1. Pt$_2$Ir (space group P$\bar{3}$m1): PBEsol Debye temperature from elastic wave velocities 313.6 K
2. RhAsTe (space group Pmn2$_1$): r2SCAN Debye temperature from elastic wave velocities 357.1 K
3. WTa$_2$Ti (space group P4/mmm): PBEsol Debye temperature from elastic wave velocities 240.2 K
4. ordered K$_3$AgI$_{0.5}$Br$_{1.5}$ (space group C2): PBEsol Debye temperature from elastic wave velocities 141.9 K